DFT results

## rhombohedral YNiRu2Ga4 (R-3m)
DFT (r2SCAN) results
electric field gradient (EFG) Vzz at ruthenium nuclei: 0.37 ×10²¹ V/m²
asymmetry parameter η of the Ru EFG tensor: 0.00
magnitude of the Ru quadrupole coupling constant: 4.10 MHz
highest nuclear quadrupole resonance frequency of ruthenium: 1.23 MHz

## monoclinic Ba2Hg3Pd7O14 (C2/m)
DFT (r2SCAN) results
electric field gradient (EFG) Vzz at barium nuclei: 10.8 ×10²¹ V/m²
asymmetry parameter η of the Ba EFG tensor: 0.64
magnitude of the Ba quadrupole coupling constant: 61.7 MHz
highest nuclear quadrupole resonance frequency of barium: 32.9 MHz

## tetragonal YCoBN (P4/nmm)
DFT (r2SCAN) results
electric field gradient (EFG) Vzz at boron nuclei: -0.68 ×10²¹ V/m²
asymmetry parameter η of the B EFG tensor: 0.00
magnitude of the B quadrupole coupling constant: 0.667 MHz
highest nuclear quadrupole resonance frequency of boron: 0.333 MHz
electric field gradient (EFG) Vzz at nitrogen nuclei: 0.70 ×10²¹ V/m²
asymmetry parameter η of the N EFG tensor: 0.00

## orthorhombic Eu2SiN3 (Cmce)
DFT (r2SCAN) results
electric field gradient (EFG) Vzz at silicon nuclei: -1.51 ×10²¹ V/m²
asymmetry parameter η of the Si EFG tensor: 0.86

## Sc3Pd2Ge4 (C2/m)
DFT (r2SCAN) results
electric field gradient (EFG) Vzz at palladium nuclei: 1.63 ×10²¹ V/m²
asymmetry parameter η of the Pd EFG tensor: 0.76
magnitude of the Pd quadrupole coupling constant: 26.0 MHz
highest nuclear quadrupole resonance frequency of palladium: 7.16 MHz

## tetragonal La2Ag2O2TeS (P4mm)
DFT (r2SCAN) results
electric field gradient (EFG) Vzz at tellurium nuclei: 23.2 ×10²¹ V/m²
asymmetry parameter η of the Te EFG tensor: 0.00
electric field gradient (EFG) Vzz at sulfur nuclei: 1.66 ×10²¹ V/m²
asymmetry parameter η of the S EFG tensor: 0.00
magnitude of the S quadrupole coupling constant: 2.79 MHz
highest nuclear quadrupole resonance frequency of sulfur: 1.39 MHz

## tetragonal Pd4Cu3In (I4/mmm)
DFT (r2SCAN) results
electric field gradient (EFG) Vzz at palladium nuclei: -2.73 ×10²¹ V/m²
asymmetry parameter η of the Pd EFG tensor: 0.61
magnitude of the Pd quadrupole coupling constant: 43.6 MHz
highest nuclear quadrupole resonance frequency of palladium: 12.3 MHz
electric field gradient (EFG) Vzz at indium nuclei: -1.91 ×10²¹ V/m²
asymmetry parameter η of the In EFG tensor: 0.00

## tetragonal Zr5Ga2Sn (I4/mcm)
DFT (r2SCAN) results
electric field gradient (EFG) Vzz at gallium nuclei: 4.21 ×10²¹ V/m²
asymmetry parameter η of the Ga EFG tensor: 0.79
magnitude of the Ga quadrupole coupling constant: 17.4 MHz
highest nuclear quadrupole resonance frequency of gallium: 9.58 MHz
electric field gradient (EFG) Vzz at tin nuclei: 3.12 ×10²¹ V/m²
asymmetry parameter η of the Sn EFG tensor: 0.00

## LaNi3In6 (Pmmn)
DFT (r2SCAN) results
electric field gradient (EFG) Vzz at lanthanum nuclei: 8.73 ×10²¹ V/m²
asymmetry parameter η of the La EFG tensor: 0.54
magnitude of the La quadrupole coupling constant: 43.5 MHz
highest nuclear quadrupole resonance frequency of lanthanum: 9.03 MHz

## tetragonal TbPO4 (I4_1/amd)
DFT (r2SCAN) results
electric field gradient (EFG) Vzz at phosphorus nuclei: -0.91 ×10²¹ V/m²
asymmetry parameter η of the P EFG tensor: 0.00
electric field gradient (EFG) Vzz at oxygen nuclei: 8.99 ×10²¹ V/m²
asymmetry parameter η of the O EFG tensor: 0.13
magnitude of the O quadrupole coupling constant: 5.57 MHz
highest nuclear quadrupole resonance frequency of oxygen: 1.66 MHz

## orthorhombic MnTaO5 (Pnma)
r2SCAN+U results
electric field gradient (EFG) Vzz at manganese nuclei: 0.96 ×10²¹ V/m²
asymmetry parameter η of the Mn EFG tensor: 0.16
magnitude of the Mn quadrupole coupling constant: 7.65 MHz
highest nuclear quadrupole resonance frequency of manganese: 2.28 MHz
electric field gradient (EFG) Vzz at tantalum nuclei: 3.98 ×10²¹ V/m²
asymmetry parameter η of the Ta EFG tensor: 0.82

## tetragonal MoRh6Pd (P4/mmm)
DFT (r2SCAN) results
electric field gradient (EFG) Vzz at molybdenum nuclei: -1.02 ×10²¹ V/m²
asymmetry parameter η of the Mo EFG tensor: 0.00
magnitude of the Mo quadrupole coupling constant: 0.544 MHz
highest nuclear quadrupole resonance frequency of molybdenum: 0.163 MHz
electric field gradient (EFG) Vzz at palladium nuclei: -0.89 ×10²¹ V/m²
asymmetry parameter η of the Pd EFG tensor: 0.00

## La2Mg2Ag9In (C222)
DFT (r2SCAN) results
electric field gradient (EFG) Vzz at lanthanum nuclei: -3.23 ×10²¹ V/m²
asymmetry parameter η of the La EFG tensor: 0.08
magnitude of the La quadrupole coupling constant: 16.1 MHz
highest nuclear quadrupole resonance frequency of lanthanum: 3.44 MHz
electric field gradient (EFG) Vzz at indium nuclei: -2.69 ×10²¹ V/m²
asymmetry parameter η of the In EFG tensor: 0.55

## orthorhombic SrSe3 (Aea2)
r2SCAN+rVV10 results
electric field gradient (EFG) Vzz at strontium nuclei: -3.90 ×10²¹ V/m²
asymmetry parameter η of the Sr EFG tensor: 0.58
magnitude of the Sr quadrupole coupling constant: 28.8 MHz
highest nuclear quadrupole resonance frequency of strontium: 4.66 MHz

## Ga2TeSeS (Cc)
r2SCAN+rVV10 results
electric field gradient (EFG) Vzz at tellurium nuclei: -24.9 ×10²¹ V/m²
asymmetry parameter η of the Te EFG tensor: 0.16
electric field gradient (EFG) Vzz at selenium nuclei: -19.1 ×10²¹ V/m²
asymmetry parameter η of the Se EFG tensor: 0.08
electric field gradient (EFG) Vzz at sulfur nuclei: -14.3 ×10²¹ V/m²
asymmetry parameter η of the S EFG tensor: 0.58

## rhombohedral SrIrAs2 (R-3m)
DFT (r2SCAN) results
electric field gradient (EFG) Vzz at strontium nuclei: 1.64 ×10²¹ V/m²
asymmetry parameter η of the Sr EFG tensor: 0.00
magnitude of the Sr quadrupole coupling constant: 12.1 MHz
highest nuclear quadrupole resonance frequency of strontium: 2.01 MHz
electric field gradient (EFG) Vzz at arsenic nuclei: 3.47 ×10²¹ V/m²
asymmetry parameter η of the As EFG tensor: 0.00